First-principles data

formula & symmetry & theory & result \\
\hline
cubic perovskite BaGeO$_{3}$ & - & r²SCAN & fraction of incident sunlight absorbed by an opaque specimen 85 %; luminous transmittance T$_{lum}$ for a 10 nm thin film 86 %; average interband contribution to Im(ε) in the 800–2500 nm range 1.8 \\
Co$_{2}$PdTa$_{4}$S$_{12}$ & C2/m & r²SCAN+rVV10 & bulk modulus B$_{0}$ 45 GPa \\